crystal	symmetry	case	method	remark	result
bare (001) surface of monoclinic HfO2	-	surface Hf atom (bonded to 5 O, and to C of the adsorbate; 0.8 Å below the adsorbate-free surface's top heavy atom) beside intact adsorbed SiMe4, areal coverage of 0.95 per square nanometer	HSE06 ΔSCF on r²SCAN+rVV10 geometries	its lab check passed, but had no case like this; the surface is metastable, as it has a lower form; less sure for a transition metal in a compound	E_B(Hf 4f7/2) − E_B(substrate Hf 4f7/2) 0.14 eV
CF2 adsorbed on fluorinated bixbyite In2O3(111), with 10.1 F per nm²	-	coverage 0.56 per nm², intact	rev-vdW-DF2//r²SCAN+rVV10	not checked against measurements; electrons probably enter the slab's conduction band, so it's sensitive to the cell and method; a lower structure may have been missed; one of several forms of this termination	E_ads (negative for stable adsorption) -2.26 eV
gas-phase ligand exchange Co(acac)2 + AlH(CH3)2 → CoH(acac) + Al(acac)(CH3)2	-	acac: acetylacetonate	transition-state theory with Eckart tunneling on ωB97M-V//ωB97X-D3(BJ)	not checked against measurements; in ωB97M-V at 300 °C it's limited by collisions, so only an upper bound; overstated, as the saddle lies below the reactants	log10 of the bimolecular rate constant in cm³/(molecule·s) at 100 °C (high-pressure limit) -9.5; log10 of the bimolecular rate constant in cm³/(molecule·s) at 200 °C (high-pressure limit) -9.4; log10 of the bimolecular rate constant in cm³/(molecule·s) at 300 °C (high-pressure limit) -9.4; log10 of the bimolecular rate constant in cm³/(molecule·s) at 400 °C (high-pressure limit) -9.5
gas-phase reaction ReCl5 + N2H4 → Re(NH2NH)Cl4 + HCl	-	-	r²SCAN-D4//ωB97X-D3(BJ)	the same calculation in ωB97M-V missed its lab check on transition metals' reaction enthalpies; strong spin-orbit coupling is left out	molar reaction enthalpy Δ_rH at T = 298 K -79.9 kJ mol⁻¹
(111) face of bare platinum	-	ordered monolayer of the sulfonic acid C18H38O3S (R-SO3H → RSO3* + ½ H2, R = octadecyl)	rev-vdW-DF2	this kind of calculation missed its lab check; at one density or more, includes a rearrangement of the surface	grafting density giving the lowest per-molecule energy (of 3.75, 4.28 and 5) 4.28 molecules/nm²
zinc-blende GeSi	F-43m	Cr on Ge's site, ordered model, charge -1, 3 unpaired electrons, no free-carrier scattering	HSE06 (partly with r²SCAN force constants) + T-matrix and Boltzmann transport	the same calculation in r2SCAN missed its lab check on dopants that give free carriers; leaves out scattering by the defect's spin or reorientation; rough, as its electronic state depends on the k-points; the real, disordered material conducts heat much less well; rough, as an atom is too loosely held to be harmonic	defect concentration at which κ_latt(300 K) is 10% below its defect-free value 7.4e+17 cm^-3; defect concentration at which κ_latt(300 K) is 50% below its defect-free value 1.4e+19 cm^-3
vapor-phase exchange reaction [Mo(N(CH3)2)4] + Si2H6 → [MoH(N(CH3)2)3] + CH3N(CH3)SiH2SiH3	-	-	ωB97M-V//ωB97X-D3(BJ)	not checked against measurements	molar reaction enthalpy Δ_rH at T = 298 K 37.2 kJ mol⁻¹; reaction Gibbs energy Δ_rG at 100 °C and 1 bar 12.9 kJ mol⁻¹; reaction Gibbs energy Δ_rG at 200 °C and 1 bar 6.7 kJ mol⁻¹; reaction Gibbs energy Δ_rG at 300 °C and 1 bar 0.5 kJ mol⁻¹; reaction Gibbs energy Δ_rG at 400 °C and 1 bar -5.6 kJ mol⁻¹
monolayer of PbTe isostructural with SnS	-	with the ferroelectric distortion removed, ferroelectric-phase lattice kept	GGA-PBEsol	not checked against measurements; it has no polar well	total energy minus that of the polar form 0.00 meV per 4-atom cell
hexagonal BN	-	nitrogen vacancy defect paired with an aluminum-for-boron substitution, at the measured lattice, charge +1, atom: N with 2 B at 1.40 to 1.43 Å and 1 Al at 1.77 Å, 1.8 Å from the defect	PBEsol ΔSCF on r²SCAN geometries	such values missed their lab check	N 1s core-electron binding energy shift (ΔCEBE) relative to the pristine lattice -0.33 eV
reaction Al(CH3CH(CH2)CH3)3* → Al(CH3CH(CH2)CH3)2* + CH3CH(CH2)CH3* on Al-terminated θ-CuAl2(001)	-	-	rev-vdW-DF2	this method missed its lab check; no saddle, as the path falls straight to the products	peak energy of the proposed reaction pathway with respect to the adsorbed reactant 0.24 eV
the aqueous cleavage of the Si-C bond of SiF3-CH2NH2 (a cluster model of a low-k film, as made or after a plasma) by HF2⁻	-	3 further explicit waters, etchant at 1 mol/L, associative path	PBE0-D3(BJ)/SMD//B3LYP-D4	this method missed its lab check; no saddle was found, so a constrained structure stands in for it	ΔG‡(TS1) vs. separated reactants (Si–F formation, 25 °C) 11.4 kJ mol⁻¹
V_O near the orthorhombic HfO2(100)/amorphous SiO2 interface	-	0.6 Å into the amorphous SiO2 from interface 1, total charge 0, reaction: among the atoms of the O vacancy + H2, a step that breaks Hf-H, Hf-H and Si-H and forms Hf-H, Hf-H and Si-H	r²SCAN	one path at one site in one model; a more direct path may be much lower; only H's modes are counted; not checked against measurements	vibrational zero-point term in the forward activation barrier for ¹H -0.048 eV; zero-point energy contribution to the forward reaction barrier for deuterium -0.034 eV; ΔZPE of the reverse barrier with hydrogen -0.048 eV; zero-point vibrational energy correction to the reverse activation barrier, deuterium isotope -0.034 eV; ZPE correction to the reaction energy (H) 0.000 eV; change in reaction energy due to zero-point energy, deuterated 0.000 eV
tetragonal GeO2	-	nitrogen-for-oxygen substitution, M_tot = 1 μ_B at q = +2, M_tot = 0 μ_B at q = +1, metastable state at q = +2	DD-r²SCAN	one charge is never the lowest (negative U); such values missed their lab check	vertical photoluminescence energy for electron capture at charge +2 1.47 eV; vertical photoionisation energy for hole release from charge state +2 3.53 eV
AlCl2I* → AlClI* + Cl* on the Al-terminated D0₂₃ ZrAl3(110) surface	-	-	harmonic transition-state theory on RPBE//rev-vdW-DF2	-	200 °C forward rate constant, log10(k/s⁻¹) 11.9; 300 °C forward rate constant, log10(k/s⁻¹) 12.1; 400 °C forward rate constant, log10(k/s⁻¹) 12.2; log10 of the reverse rate coefficient in s⁻¹ per surface site at 300 °C, for unit coverages of the reacting species 10.4; log10 of the reaction probability per gas-surface collision at 300 °C 0.0
sublimation Y2(OtBu)2(C5H5)4(s) → Y2(OtBu)2(C5H5)4(g)	-	molecular crystal, sp. gr. P21/c, Z(primitive) = 2, assumed isotypic with the Er analogue	r²SCAN+rVV10//rev-vdW-DF2	the same calculation in rev-vdW-DF2 missed its lab check on differences between like compounds	vibrationless sublimation energy Δ_subE at 0 K 177.4 kJ mol⁻¹; sublimation enthalpy ΔH_sub at 298 K 173.3 kJ mol⁻¹
Mo(CO)6 on clean In0.5Ga0.5As(110)	-	adsorbed without dissociation, 0.69/nm²	RPBE-D3//r²SCAN+rVV10	the same calculation in r2SCAN+rVV10 missed its lab check; the alloy is an ordered stand-in	E_ads (negative for stable adsorption) -0.45 eV
Ta4N3	I4/mmm	C migration by the interstitial mechanism, on the way C takes a site of N and pushes that atom out, in the fastest direction, within the (001) plane, under 1 bar each of CH4 and H2, as if the solution stayed dilute and no compound formed	RPBE + harmonic transition-state theory on rescaled r²SCAN geometries and vibrations	not checked against measurements; a lower path may have been missed	log₁₀[Φ/(atoms m⁻¹ s⁻¹)] at 100 °C -36.4
SiH4* → SiH3* + H* on Mo(321) precovered with 7.2 Cl/nm²	-	1.11 nm² of surface per periodic cell	r²SCAN+rVV10//rev-vdW-DF2	the same calculation in rev-vdW-DF2 missed its lab check on clean surfaces' barriers; an adsorbed state may be short-lived; it may split as it lands	activation energy (E_a) relative to the adsorbed reactant state 0.01 eV
amorphous In-Zn-O with In:Zn = 1:3	-	O atom (bonded to 1 In and 3 Zn; to 1 In and 2 Zn without the defect; 2.72 Å from the defect) at an O vacancy (charge 0; the missing O was bonded to 4 Zn; nearest metals Zn at 1.2 Å, Zn at 1.5 Å, Zn at 2.6 Å, Zn at 3.0 Å and Zn at 3.0 Å)	r²SCAN	not checked against measurements; a learned potential made the glass; it may ionize in a larger cell; includes a lasting rearrangement of the glass; with the core hole its sign may differ	initial-state ΔBE(O 1s) vs. the O mean in the defect-free film 0.33 eV; initial-state O 1s core-level binding energy shift relative to the same atom in the defect-free structure 0.48 eV
amorphous 2:3:1 indium-gallium-zinc oxide	-	O atom (bonded to 1 In, 1 Ga and 1 Zn at 1.85 to 2.09 Å), quenched sample no. 3, free of defects	r²SCAN	such values missed their lab check; a learned potential made the glass	¹⁷O quadrupolar coupling constant C_Q 4.69 MHz; η (EFG) 0.36
amorphous Ga-Zn-O with Ga:Zn = 1:5	-	O atom (neighbours Ga at 2.03 Å (which has 5 O), Zn at 2.03 Å (4 O), Zn at 2.07 Å (4 O), Zn at 2.12 Å (4 O)), quenched sample no. 6, free of defects	r²SCAN	not checked against measurements; a learned potential made the glass	initial-state ΔBE(O 1s) vs. the O mean in the defect-free film 0.12 eV
initially clean m-WO3(001) after O → 2 Cl exchange at 1.8 O sites per nm²	-	simulation cell with a 1.08 nm² cross-section parallel to the surface	r²SCAN+rVV10	from a provisional projection	Cl-W ICOHP (avg.), added Cl attached to 1 W -5.02 eV; ICOBI bond index of the Cl–W bonds, averaged over added Cl with W coordination number 1 0.85
gaseous Os(OH)	-	name: hydroxoosmium	G0W0@ωB97X-D3(BJ)//ωB97X-D3(BJ)	not checked against measurements	ionisation energy of occupied level 1, counted from the highest, degenerate levels grouped 7.6 eV; ionisation energy of occupied level 2, counted from the highest, degenerate levels grouped 7.8 eV; ionisation energy of occupied level 3, counted from the highest, degenerate levels grouped 9.0 eV; ionisation energy of occupied level 4, counted from the highest, degenerate levels grouped 9.3 eV; ionisation energy of occupied level 5, counted from the highest, degenerate levels grouped 10.0 eV; ionisation energy of occupied level 6, counted from the highest, degenerate levels grouped 12.4 eV
CF3 adsorbed on hydroxylated anatase TiO2(001), with 4.7 terminal OH per nm²	-	coverage 0.78 per nm², intact	HSE06-D3//r²SCAN+rVV10	not checked against measurements; the program warned about an electronic state; a self-trapped state could be lower; the gap nearly closes, so it's sensitive to the cell and method; the real surface's reconstruction is left out; at best metastable, as a reacted form is lower in r2SCAN+rVV10; a bond of the surface opens	E_ads (negative for stable adsorption) -1.90 eV
amorphous In-Ga oxide (In:Ga = 1:1)	-	Ga atom (with a share of the trapped electrons; neighbours O at 1.89, 1.90 and 1.94 Å; nearest metal In at 2.66 Å; 1.97 Å from the defect) at an O vacancy holding one H (charge -1; as H on metal; the missing O was bonded to 1 In and 2 Ga; nearest metals Ga at 2.0 Å, Ga at 2.2 Å, In at 2.3 Å, In at 2.8 Å and In at 3.5 Å)	r²SCAN ΔSCF	not checked against measurements; a learned potential made the glass; metals trap two of the electrons, and in HSE06 such forms are almost never as stable as charge +1; includes a lasting rearrangement of the glass; without the cell's charged background, about 0.2 eV higher per unit of positive charge	Ga 2p BE shift vs. mean Ga BE of the defect-free film -0.55 eV
Rh(EtCp)(chd) adsorbed on Rh(211) precovered with 1.1 (EtCp) per nm²	-	1.78 nm² cell, chd: 1,3-cyclohexadiene	optB88-vdW//rev-vdW-DF2	the same calculation in rev-vdW-DF2 missed its lab check on clean surfaces; an adsorbate's ring lies on the surface, and has nearly left its metal	adsorption energy (negative values indicate binding) -3.22 eV; adsorption energy relative to that on the clean surface (positive = destabilized) 0.34 eV
(2×2)-O_hcp/Ru(0001) at θ_O = 0.25	-	N atom (in C4H11NSi; bonded to 2 C and Si, and to Ru of the surface) of reacted SiH3(NEt2) (split into C4H11NSi (on O and Ru) and 2 × H (on Ru)), areal coverage of 0.99 per square nanometer	r²SCAN ΔSCF on r²SCAN+rVV10 geometries	its lab check passed, but had no case like this; other products may be lower	N 1s BE (vs. E_F, one-point calibration to experiment) 398.53 eV
clean Si(111) surface in its 2×2 reconstruction with adatoms	-	band of the wag of AsH2 bonded to Si (one mode per cell) at the reacting site after the step AsH3(g) → AsH2* + H* (at an adatom and the nearest rest atom (bare Si and bare Si)), cell covering 1.5 square nanometres	rev-vdW-DF2	the product may have lower forms	harmonic frequency 546 1/cm
gas-phase reaction Sr(NEt2)2 → SrH(NEt2) + EtN=CHMe	-	-	transition-state theory on PBE0-D3(BJ)	not checked against measurements; the saddle lies below the separated products	log10(k∞/s⁻¹) at 200 °C 2.0
the reaction CH3CH* → CH3* + CH* on Ir(100)	-	-	rev-vdW-DF2	-	length of the breaking C-C bond at the TS 1.89 Å; abs(ν_imag) at the TS, rigid slab 493 1/cm; transition-state net Bader charge of the adsorbate -0.17 e; ΔZPE‡ (forward) -0.07 eV
4H-CSi	P63mc, #186	silicon vacancy defect paired with an arsenic-for-silicon substitution, 4H polytype, charge -3, on the Si site with 4 C at 1.88 to 1.89 Å and the Si site with 4 C at 1.89 to 1.90 Å, atom: C with 3 Si at 1.77 Å, 2.1 Å from the defect	PBEsol ΔSCF on r²SCAN geometries	such values missed their lab check	carbon 1s core-electron binding energy minus its value at the same site in the defect-free lattice -2.88 eV; C 1s core-level binding energy shift relative to the average over C sites in the perfect crystal -2.90 eV
Al(CH3)2 on Al/Rh-terminated RhAl(110) with 5.9 preadsorbed Cl atoms/nm²	-	1.01 nm² of surface per periodic cell	RPBE//rev-vdW-DF2	the same calculation in rev-vdW-DF2 missed its lab check on clean surfaces	formation energy w.r.t. Al(s) + CH4(g) + H2(g) 0.90 eV; adsorption energy relative to that on the clean surface (positive = destabilized) 0.28 eV